[DFT (PBEsol)] polar orthorhombic (Pca21) Hf0.5Zr0.5O2 with Ga on 6.25% of the cation sites and compensating vacancies on 1.56% of the O sites, (001) film at 0% biaxial strain, one quasi-random Hf15Zr15Ga2O63 cell, single domain, axis 1 the long one and 3 along the polarization as counted from fluorite (remark: not checked against measurements): piezoelectric stress constant e33 = -1.17 C m⁻², piezoelectric stress constant e31 = -1.38 C m⁻², piezoelectric stress constant e32 = -1.52 C m⁻², piezoelectric stress constant e15 = -0.23 C m⁻², piezoelectric stress constant e24 = 0.91 C m⁻²
[hybrid DFT (HSE06)] Yb-doped polar orthorhombic Hf0.5Zr0.5O2 (Pca2₁) with Yb on 12.5% of cation sites and charge-compensating vacancies on 3.12% of O sites, stress-free, one Hf14Zr14Yb4O62 SQS, monodomain, 1 = long axis, 3 = polarization direction with fluorite as the nonpolar reference (remark: not checked against measurements; functionals disagree widely): piezoelectric stress constant e33 = -0.39 C m⁻²
[DFT (LDA)] wurtzite GaN with Zn on 6.25% of the cation sites and compensating vacancies on 2.08% of the N sites, stress-free, one quasi-random Ga45Zn3N47 cell, single domain (remark: not checked against measurements): piezoelectric stress constant e33 = 0.84 C m⁻², piezoelectric stress constant e31 = -0.44 C m⁻², piezoelectric stress constant e15 = -0.32 C m⁻², effective e31 of a clamped film = -0.66 C m⁻²
[r²SCAN+rVV10] Sc-doped polar orthorhombic ZrO2 (Pca2₁) with Sc on 6.25% of cation sites and charge-compensating vacancies on 1.56% of O sites, Zr30Sc2O63 SQS (one configuration), (111) film, in-plane strain -3% biaxial, single domain, long axis labelled 1, polarization axis labelled 3 with its sense taken from the fluorite parent (remark: not checked against measurements): piezoelectric stress constant e33 = -2.47 C m⁻², piezoelectric stress constant e31 = -0.61 C m⁻², piezoelectric stress constant e32 = -2.20 C m⁻², piezoelectric stress constant e15 = -0.04 C m⁻², piezoelectric stress constant e24 = 0.80 C m⁻²
[DFT (PBEsol)] wurtzite AlN with Mg on 8.33% of the cation sites and Ti on 8.33% of the cation sites, (0001) film at +3% biaxial strain, one quasi-random Al40Mg4Ti4N48 cell, single domain (remark: not checked against measurements): piezoelectric stress constant e33 = 2.88 C m⁻², piezoelectric stress constant e31 = -0.50 C m⁻², piezoelectric stress constant e15 = -0.11 C m⁻², effective e31 of a clamped film = -2.21 C m⁻²
[DFT (r2SCAN)] polar orthorhombic (Pca21) HfO2 with Ce on 3.12% of the cation sites, stress-free, one Hf31CeO64 SQS, monodomain, 1 = long axis, 3 = polarization direction with fluorite as the nonpolar reference (remark: not checked against measurements): piezoelectric stress constant e33 = -1.32 C m⁻², piezoelectric stress constant e31 = -1.81 C m⁻², piezoelectric stress constant e32 = -1.46 C m⁻², piezoelectric stress constant e15 = -0.27 C m⁻², piezoelectric stress constant e24 = 0.63 C m⁻²
[DFT (LDA)] Dy-doped polar orthorhombic HfO2 (Pca2₁) with Dy on 12.5% of cation sites and charge-compensating vacancies on 3.12% of O sites, stress-free, one Hf28Dy4O62 SQS, monodomain, 1 = long axis, 3 = polarization direction with fluorite as the nonpolar reference (remark: not checked against measurements): piezoelectric stress constant e33 = -0.82 C m⁻², piezoelectric stress constant e31 = 0.22 C m⁻², piezoelectric stress constant e32 = -0.99 C m⁻², piezoelectric stress constant e15 = 0.33 C m⁻², piezoelectric stress constant e24 = 0.79 C m⁻²
[DFT (PBEsol)] wurtzite AlN alloyed with Ca and Hf at 8.33% and 8.33% of the cation sites, respectively, (0001) growth plane, -1% biaxial strain, one quasi-random Al40Ca4Hf4N48 simulation cell, free of domain walls (remark: not checked against measurements): piezoelectric stress constant e33 = 1.57 C m⁻², piezoelectric stress constant e31 = -0.71 C m⁻², piezoelectric stress constant e15 = -0.44 C m⁻², effective e31 of a clamped film = -1.36 C m⁻²
[DFT (LDA)] wurtzite GaN with In on 8.33% of the cation sites, (0001) film at +1% biaxial strain, one quasi-random Ga44In4N48 cell, single domain (remark: not checked against measurements): piezoelectric stress constant e33 = 0.97 C m⁻², piezoelectric stress constant e31 = -0.39 C m⁻², piezoelectric stress constant e15 = -0.28 C m⁻², effective e31 of a clamped film = -0.64 C m⁻²
[DFT (PBEsol)] wurtzite AlN with In on 8.33% of the cation sites and Lu on 8.33% of the cation sites, stress-free, one quasi-random Al40In4Lu4N48 cell, single domain (remark: not checked against measurements): piezoelectric stress constant e33 = 1.61 C m⁻², piezoelectric stress constant e31 = -0.64 C m⁻², piezoelectric stress constant e15 = -0.35 C m⁻², effective e31 of a clamped film = -1.23 C m⁻²
[DFT (LDA)] In-doped polar orthorhombic ZrO2 (Pca2₁) with In on 6.25% of cation sites and charge-compensating vacancies on 1.56% of O sites, stress-free, one Zr30In2O63 SQS, monodomain, 1 = long axis, 3 = polarization direction with fluorite as the nonpolar reference (remark: not checked against measurements): piezoelectric stress constant e33 = -1.48 C m⁻², piezoelectric stress constant e31 = -0.98 C m⁻², piezoelectric stress constant e32 = -1.45 C m⁻², piezoelectric stress constant e15 = -0.07 C m⁻², piezoelectric stress constant e24 = 0.75 C m⁻²
[r²SCAN+rVV10] wurtzite-type ZnO with calcium substituted on 41.7% of the cation sites, no applied stress, one SQS realization with cell contents Zn28Ca20O48, uniformly poled (one domain) (remark: not checked against measurements): piezoelectric stress constant e33 = 2.35 C m⁻², piezoelectric stress constant e31 = -0.64 C m⁻², piezoelectric stress constant e15 = -0.32 C m⁻², effective e31 of a clamped film = -2.97 C m⁻²
[r²SCAN+rVV10] Er-doped polar orthorhombic HfO2 (Pca2₁) with Er on 6.25% of cation sites and charge-compensating vacancies on 1.56% of O sites, stress-free, one Hf30Er2O63 SQS, monodomain, 1 = long axis, 3 = polarization direction with fluorite as the nonpolar reference (remark: not checked against measurements): piezoelectric stress constant e33 = -1.33 C m⁻², piezoelectric stress constant e31 = -1.34 C m⁻², piezoelectric stress constant e32 = -1.39 C m⁻², piezoelectric stress constant e15 = -0.18 C m⁻², piezoelectric stress constant e24 = 0.61 C m⁻²
[hybrid DFT (HSE06)] Y,Gd-codoped polar orthorhombic (Pca2_1) Hf0.5Zr0.5O2 with Y on 6.25% and Gd on 6.25% of the cation sites and compensating vacancies on 3.12% of the O sites, stress-free, one Hf14Zr14Y2Gd2O62 SQS, monodomain, 1 = long axis, 3 = polarization direction with fluorite as the nonpolar reference (remark: not checked against measurements): piezoelectric stress constant e33 = -0.57 C m⁻², piezoelectric stress constant e31 = -0.46 C m⁻², piezoelectric stress constant e32 = -1.07 C m⁻², piezoelectric stress constant e15 = 0.09 C m⁻², piezoelectric stress constant e24 = 0.63 C m⁻²
[DFT (r2SCAN)] wurtzite-type AlN with boron substituted on 16.7% of the cation sites, (0001) growth plane, -3% biaxial strain, one quasi-random Al40B8N48 simulation cell, free of domain walls (remark: not checked against measurements; linear only in small strains; functionals disagree widely): piezoelectric stress constant e33 = -0.23 C m⁻²
[DFT (LDA)] wurtzite AlN alloyed with Ga and Gd at 16.7% and 16.7% of the cation sites, respectively, no applied stress, one SQS realization with cell contents Al32Ga8Gd8N48, uniformly poled (one domain) (remark: not checked against measurements): piezoelectric stress constant e33 = 1.64 C m⁻², piezoelectric stress constant e31 = -0.65 C m⁻², piezoelectric stress constant e15 = -0.43 C m⁻², effective e31 of a clamped film = -1.30 C m⁻²
[hybrid DFT (HSE06)] wurtzite AlN alloyed with Ca and Hf at 8.33% and 8.33% of the cation sites, respectively, no applied stress, one SQS realization with cell contents Al40Ca4Hf4N48, uniformly poled (one domain) (remark: not checked against measurements): piezoelectric stress constant e33 = 1.74 C m⁻², piezoelectric stress constant e31 = -0.64 C m⁻², piezoelectric stress constant e15 = -0.34 C m⁻², effective e31 of a clamped film = -1.36 C m⁻²
[hybrid DFT (HSE06)] wurtzite AlN with In on 16.7% of the cation sites, with the dopants filling adjacent basal planes in turn, stress-free, Al40In8N48 cell, single domain (remark: not checked against measurements): piezoelectric stress constant e33 = 1.31 C m⁻², piezoelectric stress constant e31 = -0.56 C m⁻², piezoelectric stress constant e15 = -0.38 C m⁻², effective e31 of a clamped film = -0.94 C m⁻²
[DFT (LDA)] wurtzite AlN with Zn on 8.33% of the cation sites and Si on 8.33% of the cation sites, (0001) film at +2% biaxial strain, one quasi-random Al40Zn4Si4N48 cell, single domain (remark: not checked against measurements): piezoelectric stress constant e33 = 1.97 C m⁻², piezoelectric stress constant e31 = -0.52 C m⁻², piezoelectric stress constant e15 = -0.23 C m⁻², effective e31 of a clamped film = -1.22 C m⁻²
[DFT (LDA)] wurtzite-type Al0.67Sc0.33N with indium substituted on 8.33% of the cation sites, no applied stress, one SQS realization with cell contents Al28Sc16In4N48, uniformly poled (one domain) (remark: not checked against measurements): piezoelectric stress constant e33 = 2.61 C m⁻², piezoelectric stress constant e31 = -0.76 C m⁻², piezoelectric stress constant e15 = -0.29 C m⁻², effective e31 of a clamped film = -2.59 C m⁻²
[DFT (r2SCAN)] polar orthorhombic (Pca21) ZrO2 with Ge on 6.25% of the cation sites, Zr30Ge2O64 SQS (one configuration), (001) film, in-plane strain -2% biaxial, single domain, long axis labelled 1, polarization axis labelled 3 with its sense taken from the fluorite parent (remark: not checked against measurements): piezoelectric stress constant e33 = -1.13 C m⁻², piezoelectric stress constant e31 = -1.68 C m⁻², piezoelectric stress constant e32 = -2.26 C m⁻², piezoelectric stress constant e15 = -0.21 C m⁻², piezoelectric stress constant e24 = 0.97 C m⁻²
[DFT (LDA)] wurtzite ZnO with Mg on 75% of the cation sites, stress-free, one quasi-random Mg36Zn12O48 cell, single domain (remark: not checked against measurements): piezoelectric stress constant e33 = 1.79 C m⁻², piezoelectric stress constant e31 = -0.71 C m⁻², piezoelectric stress constant e15 = -0.44 C m⁻², effective e31 of a clamped film = -1.96 C m⁻²
[hybrid DFT (HSE06)] wurtzite-type AlN with yttrium substituted on 41.7% of the cation sites, no applied stress, one SQS realization with cell contents Al28Y20N48, uniformly poled (one domain) (remark: not checked against measurements): piezoelectric stress constant e33 = 2.35 C m⁻², piezoelectric stress constant e31 = -0.77 C m⁻², piezoelectric stress constant e15 = -0.37 C m⁻², effective e31 of a clamped film = -2.26 C m⁻²
[DFT (r2SCAN)] Ga,Sc-codoped polar orthorhombic (Pca2_1) ZrO2 with Ga on 6.25% and Sc on 6.25% of the cation sites and compensating vacancies on 3.12% of the O sites, stress-free, one Zr28Ga2Sc2O62 SQS, monodomain, 1 = long axis, 3 = polarization direction with fluorite as the nonpolar reference (remark: not checked against measurements; the polar phase is strongly distorted; functionals disagree widely): piezoelectric stress constant e33 = -0.97 C m⁻²
[DFT (LDA)] polar Pca2₁ phase of Hf0.5Zr0.5O2 with 3.12 cat.% Gd and F on 1.56% of anion sites, stress-free, one Zr16Hf15GdO63F SQS, monodomain, 1 = long axis, 3 = polarization direction with fluorite as the nonpolar reference (remark: not checked against measurements): piezoelectric stress constant e33 = -1.61 C m⁻², piezoelectric stress constant e31 = -1.21 C m⁻², piezoelectric stress constant e32 = -1.52 C m⁻², piezoelectric stress constant e15 = -0.17 C m⁻², piezoelectric stress constant e24 = 0.74 C m⁻²
[r²SCAN+rVV10] polar orthorhombic (Pca21) Hf0.5Zr0.5O2 with Y on 12.5% of the cation sites and Ta on 12.5% of the cation sites, stress-free, one Hf12Zr12Y4Ta4O64 SQS, monodomain, 1 = long axis, 3 = polarization direction with fluorite as the nonpolar reference (remark: not checked against measurements): piezoelectric stress constant e33 = -1.69 C m⁻², piezoelectric stress constant e31 = -1.91 C m⁻², piezoelectric stress constant e32 = -1.71 C m⁻², piezoelectric stress constant e15 = -0.28 C m⁻², piezoelectric stress constant e24 = 0.72 C m⁻²
[r²SCAN+rVV10] polar orthorhombic (Pca21) ZrO2, (011) layer strained biaxially by -2%, no domain walls, long axis as 1 and polarization direction as 3, fluorite taken as the nonpolar reference (remark: not checked against measurements): piezoelectric stress constant e33 = -1.85 C m⁻², piezoelectric stress constant e31 = -1.05 C m⁻², piezoelectric stress constant e32 = -1.73 C m⁻², piezoelectric stress constant e15 = -0.07 C m⁻², piezoelectric stress constant e24 = 0.85 C m⁻²
[DFT (LDA)] polar orthorhombic (Pca21) Hf0.5Zr0.5O2, Hf16Zr16O64 SQS (one configuration), (001) film, in-plane strain -2% biaxial, single domain, long axis labelled 1, polarization axis labelled 3 with its sense taken from the fluorite parent (remark: not checked against measurements): piezoelectric stress constant e33 = -1.05 C m⁻², piezoelectric stress constant e31 = -0.71 C m⁻², piezoelectric stress constant e32 = -1.62 C m⁻², piezoelectric stress constant e15 = 0.00 C m⁻², piezoelectric stress constant e24 = 0.88 C m⁻²
[DFT (LDA)] wurtzite Al0.75Sc0.25N with Zr on 6.25% of the cation sites and compensating vacancies on 2.08% of the cation sites, (0001) film at -1% biaxial strain, one quasi-random Al32Sc12Zr3N48 cell, single domain (remark: not checked against measurements): piezoelectric stress constant e33 = 2.76 C m⁻², piezoelectric stress constant e31 = -0.76 C m⁻², piezoelectric stress constant e15 = -0.31 C m⁻², effective e31 of a clamped film = -2.47 C m⁻²
[DFT (LDA)] wurtzite AlN with Zn on 12.5% of the cation sites and W on 4.17% of the cation sites, stress-free, one quasi-random Al40Zn6W2N48 cell, single domain (remark: not checked against measurements): piezoelectric stress constant e33 = 1.76 C m⁻², piezoelectric stress constant e31 = -0.64 C m⁻², piezoelectric stress constant e15 = -0.33 C m⁻², effective e31 of a clamped film = -1.29 C m⁻²
[DFT (PBEsol)] wurtzite-type GaN with gadolinium substituted on 8.33% of the cation sites, (0001) growth plane, +3% biaxial strain, one quasi-random Ga44Gd4N48 simulation cell, free of domain walls (remark: not checked against measurements): piezoelectric stress constant e33 = 1.48 C m⁻², piezoelectric stress constant e31 = -0.23 C m⁻², piezoelectric stress constant e15 = -0.13 C m⁻², effective e31 of a clamped film = -0.70 C m⁻²
[DFT (LDA)] wurtzite Al0.75Sc0.25N in which Zn replaces 12.5% of the cations and 4.17% of the N sites are left vacant for charge compensation, no applied stress, one SQS realization with cell contents Al30Sc12Zn6N46, uniformly poled (one domain) (remark: not checked against measurements): piezoelectric stress constant e33 = 2.70 C m⁻², piezoelectric stress constant e31 = -0.61 C m⁻², piezoelectric stress constant e15 = -0.26 C m⁻², effective e31 of a clamped film = -2.40 C m⁻²